Simulation summary

SiGe2 (space group C222_1) / HSE06@PBE / computed band gap: 1.28 eV
β-Si3N4 (space group P6_3/m), neutral N vacancy defect (VN) (site 1 of 2), supercell size: 28 atoms / DFT (LDA) / computed gap between filled and empty levels: 0.000 eV
ScInAl4N6 (space group Cm) / PET-OMat-S (machine-learned potential) / volume: 12.0 Å³ per atom
BaSrTiSnO6 (space group I-4) / DFT (PBEsol) / density: 6.233 g/cm³ / mean distance to the nearest neighbour: 2.128 Å / lattice constant a: 5.676 Å / lattice constant c: 8.063 Å / mean distance from Sr to its 12 nearest neighbours: 2.843 Å / mean distance from Ba to its 12 nearest neighbours: 2.845 Å